Computed values

Formula	Space group	Theory	Result
YbCo2Ge2	I4/mmm	r2SCAN	average QTAIM atomic volume of Yb 15.2 Å³; average QTAIM atomic volume of Co 13.5 Å³; average QTAIM atomic volume of Ge 17.8 Å³
LaIn3Se6	P21/m	r²SCAN+rVV10	electron effective mass m$_e$* at 4° to [10$\bar{1}$] 0.11 m0; m$_e$* along b 0.13 m0; electron effective mass m$_e$* at 2° to [101] 0.18 m0
AgGe$_2$SbTe$_4$	No. 42	HSE06	computed band gap E$_g$ 0.2 eV
Pm$_2$P$_3$N$_7$	No. 15	r²SCAN shifted to the HSE06 gap	n(0) 2.22; clamped-ion dielectric permittivity ε(∞) 4.91; refractive index n (λ = 589 nm) 2.27; zero-frequency electronic birefringence Δn(0) 0.093; optical anisotropy Δn (589 nm) 0.104; Abbe number 31
ScCu$_2$Te$_3$	No. 12	r²SCAN+rVV10	DOS at the Fermi level (SOC included) 0.38 per eV per atom
Zn$_2$Pd$_2$Ca	No. 139	r2SCAN	Fermi-level density of states 0.33 per eV per atom
AuPd$_6$Ge	No. 123	r2SCAN	Pd–Ge nearest-neighbor distance 2.68 Å; Pd–Pd nearest-neighbor distance 2.68 Å; Pd–Au nearest-neighbor distance 2.81 Å
AuPt$_2$Mg$_3$La$_3$	No. 189	r2SCAN	G 25.9 GPa; Young modulus 69.3 GPa; Poisson's ratio (μ) 0.34; crystal density 8.28 g/cm^3; hydrostatic bulk modulus 71.5 GPa; universal anisotropic index 0.20
Ca$_2$SBr$_2$	No. 166	r²SCAN+rVV10	electron effective mass in the ab plane 0.58 m0
PuU$_3$Cs$_2$O$_{12}$	No. 166	r²SCAN+U	average Bader charge of Cs 0.93 e; average Bader charge of U 3.06 e; average Bader charge of Pu 2.54 e; average Bader charge of O -1.13 e
RuK$_2$F$_8$	No. 12	r2SCAN	largest local spin moment inside an integration sphere 1.61 Bohr magnetons
BiAcSr$_2$O$_6$	No. 14	r2SCAN	cell volume per atom 16 Å^3/atom